the pre-reaction complex of the gas-phase ligand exchange CuI + SiH(CH3)3 → CuH + SiI(CH3)3 (multiplicity = 1) was studied in PBE0-D3(BJ)//ωB97X-D3(BJ) (remark: not checked against measurements), where its relative enthalpy at 298 K (vs. separated reactants) equals -107.8 kJ/mol.

Within r²SCAN-D4//ωB97X-D3(BJ), the reactant complex of the gas-phase protolysis MoO2F2 + H2O2 → MoO2(OOH)F + HF (singlet) (remark: not checked against measurements) is found to have a relative enthalpy at 298 K (vs. separated reactants) of -51.0 kJ/mol.

the reactant complex of the gas-phase protolysis Sn(OH)3Cl + H2O → Sn(OH)4 + HCl (singlet) was studied in r²SCAN-D4//ωB97X-D3(BJ) (remark: not checked against measurements), where its relative enthalpy at 298 K (vs. separated reactants) equals -55.7 kJ/mol.

the gas-phase adduct of RhCl3 with HBr preceding protonolysis to RhBrCl2 and HCl (multiplicity = 1) was studied in PBE0-D3(BJ)//ωB97X-D3(BJ) (remark: not checked against measurements; a ground state's spin is unsure), where its relative enthalpy at 298 K (vs. separated reactants) equals -50.8 kJ/mol.